formula & symmetry & theory & rigidity modulus [GPa] & modulus of elasticity in tension [GPa] \\
\hline
ScIrSi & Pnma & DFT-r2SCAN & 98 & 249 \\